## [TiO(H₃SiO₄)(OH)₂]⁻ dissolved in water, tetrahedral, singlet, ligand bound by 1 O, protonated at O ×3; ligand, in any protonation state: silicate
B3LYP-D4/C-PCM with no outer waters results
largest harmonic vibrational wave number ν̃: 3814 cm-1

## aqueous [Cu(C₆H₆NO₆)(H₂O)]²⁻ ion, roughly tetrahedral, singlet, ligand bound by 1 amine N and 2 carboxyl O; ligand, in any protonation state: nitrilotriacetate
B3LYP-D4/C-PCM with no outer waters results
largest harmonic vibrational wave number ν̃: 3812 cm-1

## [Si(C₄H₄O₅)(OH)₃]⁻ dissolved in water, trigonal bipyramidal, singlet, ligand bound by 1 alcohol O and 1 carboxyl O, protonated at carboxyl O; ligand, in any protonation state: L-malate
B3LYP-D4/C-PCM with no outer waters results
largest harmonic vibrational wave number ν̃: 3826 cm-1

## Sc(HO₂)₂(H₂O)₄⁺ (aq), distorted dodecahedral, singlet, ligand bound by 2 O and 2 OH, protonated at coordinated O ×2; ligand, in any protonation state: peroxide
B3LYP-D4/C-PCM with no outer waters results
largest harmonic vibrational wave number ν̃: 3836 cm-1

## Co(CHO₂)(H₂O)₅⁺ (aq), octahedral, quartet, ligand bound by 1 carboxyl O; ligand, in any protonation state: formate
B3LYP-D4/C-PCM with no outer waters results
largest harmonic vibrational wave number ν̃: 3827 cm-1

## Ni(C₂H₇O₇P₂)(H₂O)₅⁺ (aq), octahedral, triplet, ligand bound by 1 phosphoryl O, protonated at alcohol O and phosphoryl O ×3; ligand, in any protonation state: 1-hydroxyethane-1,1-diphosphonate
B3LYP-D4/C-PCM with no outer waters results
largest harmonic vibrational wave number ν̃: 3825 cm-1

## [Zr(H₃SiO₄)(OH)₄(H₂O)]⁻ dissolved in water, distorted octahedral, singlet, ligand bound by 1 O, protonated at O ×3; ligand, in any protonation state: silicate
B3LYP-D4/C-PCM with no outer waters results
largest harmonic vibrational wave number ν̃: 3845 cm-1

## aqueous-phase [Fe(C₆H₅N₃)(H₂O)₅]3+, octahedral, sextet, ligand bound by 1 ring N, protonated at ring N; ligand, in any protonation state: benzotriazole
B3LYP-D4/C-PCM with no outer waters results
largest harmonic vibrational wave number ν̃: 3799 cm-1

## aqueous [WOF5(OH)]²⁻, pentagonal bipyramidal, singlet
B3LYP-D4/C-PCM with no outer waters results
largest harmonic vibrational wave number ν̃: 3783 cm-1

## aqueous [Ni(C2H6O7P2)(H2O)4], octahedral, triplet, ligand bound by 2 phosphoryl O, protonated at alcohol O and phosphoryl O ×2; ligand, in any protonation state: 1-hydroxyethane-1,1-diphosphonate
B3LYP-D4/C-PCM with no outer waters results
largest harmonic vibrational wave number ν̃: 3827 cm-1

## aqueous [PtCl₄]²⁻ ion, four-coordinate square planar, total spin 0
B3LYP-D4/C-PCM with no outer waters results
largest harmonic vibrational wave number ν̃: 303 cm-1

## [Sn(C₂O₄)(H₂O)₂] in water, distorted seesaw, singlet, ligand bound by 2 carboxyl O; ligand, in any protonation state: oxalate
B3LYP-D4/C-PCM with no outer waters results
largest harmonic vibrational wave number ν̃: 3821 cm-1

## aqueous [Fe(NH₃)₃(OH)(H₂O)₂]²⁺ ion, octahedral sextet, five unpaired electrons
B3LYP-D4/C-PCM with no outer waters results
largest harmonic vibrational wave number ν̃: 3818 cm-1

## [SnF₂(OH)]⁻ dissolved in water, singlet, trigonal-pyramidal structure
B3LYP-D4/C-PCM with no outer waters results
largest harmonic vibrational wave number ν̃: 3789 cm-1

## [Cu(CHN₄)(H₂O)₂] in water, T-shaped, singlet, ligand bound by 1 ring N; ligand, in any protonation state: tetrazolate
B3LYP-D4/C-PCM with no outer waters results
remark: a structure keeps a stray imaginary mode
largest harmonic vibrational wave number ν̃: 3813 cm-1

## [Co(C₅H₇O₂)(OH)(H₂O)₂] in water, trigonal bipyramidal, quartet, ligand bound by 2 carbonyl O; ligand, in any protonation state: acetylacetonate
B3LYP-D4/C-PCM with no outer waters results
largest harmonic vibrational wave number ν̃: 3833 cm-1

## aqueous [Sc(H₃SiO₄)(H₂O)₅]²⁺ ion, octahedral, singlet, ligand bound by 1 O, protonated at O ×3; ligand, in any protonation state: silicate
B3LYP-D4/C-PCM with no outer waters results
largest harmonic vibrational wave number ν̃: 3824 cm-1

## aqueous [ZrF(OH)(H₂O)₆]²⁺ ion, dodecahedral geometry, singlet state
B3LYP-D4/C-PCM with no outer waters results
largest harmonic vibrational wave number ν̃: 3822 cm-1

## La(C₃H₂O₄)(H₂O)₈⁺ (aq), capped square antiprismatic, singlet, ligand bound by 1 carboxyl O; ligand, in any protonation state: malonate
B3LYP-D4/C-PCM with no outer waters results
largest harmonic vibrational wave number ν̃: 3846 cm-1

## [Hf(OH)₄(H₂O)₂] in water, distorted octahedral structure, 2S + 1 = 1
B3LYP-D4/C-PCM with no outer waters results
largest harmonic vibrational wave number ν̃: 3856 cm-1

## aqueous [TaOCl(OH)₄]²⁻ ion, distorted octahedral structure, 2S + 1 = 1
B3LYP-D4/C-PCM with no outer waters results
largest harmonic vibrational wave number ν̃: 3810 cm-1

## [Si(C₂H₄NO₂)(OH)₄]⁻ dissolved in water, trigonal bipyramidal, singlet, ligand bound by 1 amine N; ligand, in any protonation state: glycinate
B3LYP-D4/C-PCM with no outer waters results
largest harmonic vibrational wave number ν̃: 3828 cm-1

## aqueous [Hf(HPO₄)(H₂O)₆]²⁺ ion, dodecahedral, singlet, ligand bound by 2 phosphoryl O, protonated at phosphoryl O; ligand, in any protonation state: phosphate
B3LYP-D4/C-PCM with no outer waters results
largest harmonic vibrational wave number ν̃: 3807 cm-1

## aqueous [WO3(O2)]²⁻, roughly trigonal bipyramidal, singlet, ligand bound by 2 O; ligand, in any protonation state: peroxide
B3LYP-D4/C-PCM with no outer waters results
largest harmonic vibrational wave number ν̃: 915 cm-1

## aqueous [Ca(C2H6O7P2)(H2O)5], capped trigonal prismatic, singlet, ligand bound by 2 phosphoryl O, protonated at alcohol O and phosphoryl O ×2; ligand, in any protonation state: 1-hydroxyethane-1,1-diphosphonate
B3LYP-D4/C-PCM with no outer waters results
largest harmonic vibrational wave number ν̃: 3853 cm-1

## C₂H₄N₄ in aqueous solution, singlet, protonated at ring N; ligand, in any protonation state: 3-amino-1,2,4-triazole
B3LYP-D4/C-PCM with no outer waters results
largest harmonic vibrational wave number ν̃: 3656 cm-1

## aqueous [TiOF3(OH)]²⁻, distorted square pyramidal, singlet
B3LYP-D4/C-PCM with no outer waters results
largest harmonic vibrational wave number ν̃: 3814 cm-1

## [Si(C₆H₄O₂)(OH)₃]⁻ dissolved in water, trigonal bipyramidal, singlet, ligand bound by 2 phenolic O; ligand, in any protonation state: catecholate
B3LYP-D4/C-PCM with no outer waters results
largest harmonic vibrational wave number ν̃: 3839 cm-1

## aqueous [Co(C3H4N2)(OH)(H2O)4]⁺, octahedral, quartet, ligand bound by 1 ring N, protonated at ring N; ligand, in any protonation state: imidazole
B3LYP-D4/C-PCM with no outer waters results
largest harmonic vibrational wave number ν̃: 3835 cm-1

## aqueous [Fe(C₃H₅O₃)(H₂O)₄]²⁺ ion, octahedral, sextet, ligand bound by 1 alcohol O and 1 carboxyl O, protonated at carboxyl O; ligand, in any protonation state: L-lactate
B3LYP-D4/C-PCM with no outer waters results
largest harmonic vibrational wave number ν̃: 3810 cm-1

## [VF₄(H₂O)₂]⁻ dissolved in water, six-coordinate octahedral, total spin 1
B3LYP-D4/C-PCM with no outer waters results
largest harmonic vibrational wave number ν̃: 3831 cm-1

## [SeO(OH)₂] in water, singlet, trigonal-pyramidal structure
B3LYP-D4/C-PCM with no outer waters results
largest harmonic vibrational wave number ν̃: 3699 cm-1